PBEsol ΔSCF on r2SCAN+rVV10 geometries run on hydroxyl-terminated bixbyite In2O3(111) with 3.4 bridging OH groups per square nanometer, surface O atom (bonded to H and In, and to In of the adsorbate; accepting an H bond from O, donating an H bond to O; 0.9 Å above the adsorbate-free surface's top heavy atom) beside the adsorbed product of the step O-InMe2* + O3 → O-InMe(CH2-OOOH)* (earlier: InMe3 binds at O-H and loses Me as CH4), at a coverage of 0.56/nm² (remark: its lab check passed, but had no case like this; the product may have lower forms) finished: binding energy Eb of the oxygen 1s level with respect to the vacuum level of the surface without adsorbates (calibrated to one measured line) = 536.02 eV, O 1s relative binding energy (substrate line set to zero) = 1.97 eV